## TiAl(101) on HfO2(100) (polar orthorhombic hafnia structure)
r2SCAN+rVV10 with HSE06 band edges results
electron barrier: 1.62 eV

## 6H-SiC(000-1) contacted by Sb
r2SCAN with HSE06 band edges results
remark: this method failed its lab check
electron barrier: 1.76 eV
hole barrier: 1.15 eV

## interface between Ni(001) and LiCl(110)
r2SCAN+rVV10 with HSE06 band edges results
electron barrier: 3.62 eV

## 1L-PtSe$_2$/Td-WTe$_2$ interface
r2SCAN+rVV10 with HSE06 band edges results
remark: this method failed a lab check: a barrier's change between two contacts, against spectra
electron barrier: 0.758 eV
hole barrier: 0.984 eV

## Fm-3m Ir(110) on P21/m PbTi3O7(100)
r2SCAN+rVV10 with HSE06 band edges results
remark: this method failed a lab check: a barrier's change between two metals on one substrate
electron barrier: 1.00 eV
hole barrier: 2.29 eV

## interface between Tl(0001) and SnO$_2$(101)
r2SCAN+rVV10 with HSE06 band edges results
electron barrier: -0.23 eV

## Hf2Si on Si(110), with segregated Al
r2SCAN with HSE06 band edges results
remark: this method failed its lab check
electron barrier: 0.42 eV
hole barrier: 0.70 eV

## 1L-PtS$_2$/Sn(100) interface
r2SCAN+rVV10 with HSE06 band edges results
remark: this method failed a lab check: a barrier's change between two contacts, against spectra
electron barrier: 0.725 eV
hole barrier: 1.926 eV

## GaN(000-1) contacted by TiFe
r2SCAN with HSE06 band edges results
remark: this method failed its lab check
electron barrier: 0.69 eV
hole barrier: 2.46 eV

## VB(010)/CaMg$_2$Sb$_2$(10-11) interface
r2SCAN+rVV10 with HSE06 band edges results
remark: this method failed a lab check: a barrier's change between two metals on one substrate
electron barrier: 0.36 eV
hole barrier: 0.82 eV

## B in place of Ge at the interface of TiGe2(010) on Ge(001), 1.24×10¹⁴ per cm²
HSE06 results
remark: another sort of site lies lower; an idealized interface; the same calculation in r2SCAN failed its lab check
electron barrier: 0.57 eV
hole barrier: 0.18 eV

## interface between Pb(111) and AlF$_3$(11−20)
r2SCAN+rVV10 with HSE06 band edges results
electron barrier: 0.87 eV